Computed values

At the ωB97X-D3(BJ) level, the gas-phase reaction RuCl4 + HBr → RuBrCl3 + HCl (remark: a ground state's spin is unsure) shows a Ru-Br distance (new bond, first product) of 2.30 Å, a BO_Mayer(Ru–Br) of the new bond in product 1 of 1.14 and a Hirshfeld atomic charge of ruthenium in product 1 of 0.48 e.